First-principles data

Crystal	Symmetry	Case	Method	Surface energy [J/m²]
AuBe2	Fd-3m	(211) surface	r²SCAN	1.64
Co-Ni compound CoNi4	#87	(001) facet	r²SCAN	2.52
Hg11ZnS12	P1	(211) surface	r²SCAN	0.14
MnGe3O8	Cmmm	(110) surface	r²SCAN	1.25